[ωB97X-D3(BJ)] gaseous SiH(NHtBu)2, name: bis(tert-butylamido)hydridosilicon: lowest Hirshfeld spin population on one tert-butylamido ligand = 0.08, highest Hirshfeld spin population on one tert-butylamido ligand = 0.18